Calculated properties

## tetragonal Cu2La2Mg [P4/mbm, tetragonal]
GGA-PBE results
total magnetic moment per atom: 0.00 μB per atom

## tetragonal AgCaN [I4/mmm, tetragonal]
r2SCAN+rVV10 results
cell volume per atom: 18.1 Å^3/atom

## hexagonal AsHgNa [P63/mmc, hexagonal]
HSE results
calculated energy band gap: 0.00 eV

## triclinic MnNi4O8 [P1, triclinic]
r2SCAN+U results
cell volume per atom: 10.2 Å^3/atom

## orthorhombic O3SeTl2 [Cmc21, orthorhombic]
HSE results
calculated smallest direct gap: 3.27 eV

## tetragonal AgCs2F6 [I4/mmm, tetragonal]
r²SCAN results
mass density: 4.36 g/cc
signed distance to the hull of all other phases (positive above): -36 meV atom⁻¹
cohesive energy per atom: 3.09 eV atom⁻¹

## tetragonal LaSbSc [I4/mmm, tetragonal]
r2SCAN+rVV10 results
mass density: 5.91 g/cc
signed distance to the hull of all other phases (positive above): -33 meV atom⁻¹
cohesive energy per atom: 4.79 eV atom⁻¹

## hexagonal ScTe2Th [P63/mmc, hexagonal]
r²SCAN results
mass density: 7.69 g/cc
signed distance to the hull of all other phases (positive above): 15 meV atom⁻¹
cohesive energy per atom: 4.91 eV atom⁻¹
DOS(E_F): 0.99 per eV per atom

## orthorhombic Br2Hg [Cmc21, orthorhombic]
rev-vdW-DF2 results
total magnetic moment per atom: 0.00 μB per atom

## FeOCl·H2O [P21]
r2SCAN+rVV10 results
mass density: 2.59 g/cc
cohesive energy per atom: 3.99 eV atom⁻¹

## tetragonal Sb2Ti5V [P-4m2, tetragonal]
r²SCAN results
mass density: 6.40 g/cc
signed distance to the hull of all other phases (positive above): 24 meV atom⁻¹
cohesive energy per atom: 4.55 eV atom⁻¹
DOS(E_F): 1.06 per eV per atom

## cubic CsH7 [P213, cubic]
HSE results
calculated energy band gap: 4.35 eV

## orthorhombic NiO6PdPt2 [Cmmm, orthorhombic]
the learned potential PET-OMATPES, at its own relaxed structure and not DFT's results
V_0 (MLIP-relaxed structure): 11.10 Å^3/atom
formation energy ΔE_f with structures relaxed and evaluated by a machine-learned interatomic potential: -0.714 eV atom⁻¹
ΔE_MLIP vs. competing phases (all phases MLIP-relaxed): -15 meV atom⁻¹

## tetragonal Mn2Zr3 [I4/mmm, tetragonal], NM calculation
r²SCAN results
mass density: 7.24 g/cc
cohesive energy per atom: 4.57 eV atom⁻¹
DOS(E_F): 0.793 per eV per atom

## tetragonal Ga5Ni [I4/mcm, tetragonal]
r²SCAN results
mass density: 7.16 g/cc
cohesive energy per atom: 3.29 eV atom⁻¹
DOS(E_F): 0.21 per eV per atom

## triclinic Cl5MgMn3N [P-1, triclinic]
r2SCAN+U+rVV10 results
cell volume per atom: 19.2 Å^3/atom

## tetragonal As4Ba2CoMn3 [P42/nnm, tetragonal]
r²SCAN results
mass density: 5.82 g/cc
cohesive energy per atom: 3.85 eV atom⁻¹

## Cs2TlAsI6 [Fm-3m]
r2SCAN with spin-orbit coupling results
valley splitting at the valence band maximum (r2SCAN): 0.000 meV

## zinc-blende AlSb
r2SCAN with spin-orbit coupling results
r2SCAN valence-band split-off energy: 0.657 eV
r2SCAN spin splitting at the valence band maximum: 0.000 meV
CBM spin splitting (r2SCAN): 0.000 meV
valley splitting at the valence band maximum (r2SCAN): 0.000 meV

## NaV2F6 [P4/nbm]
r2SCAN+U results
signed distance to the hull of all other phases (positive above): 25 meV atom⁻¹

## orthorhombic B4Co5U2 [Fmmm, orthorhombic]
r²SCAN results
formation enthalpy: -0.34 eV atom⁻¹

## RbSc(SO4)2 [P-3c1]
an optimally tuned hybrid with spin-orbit coupling results
calculated energy band gap: 9.50 eV

## C15 ZrV2 [Fd-3m]
GGA-PBEsol results
formation enthalpy: 0.04 eV atom⁻¹

## tetragonal Mo5Sb4 [I4/m, tetragonal]
r²SCAN results
formation enthalpy: 0.06 eV atom⁻¹